Within r2SCAN, Nd3TaO7 (space group Cmcm, no. 63) is found to have an avg. Bader charge (Nd) of 2.22 e, an avg. Bader charge (Ta) of 3.01 e and an avg. Bader charge (O) of -1.38 e. Within r2SCAN, Ag2PF6 (space group C2/c, no. 15) is found to have an atomic volume of 13.5 Å³ per atom.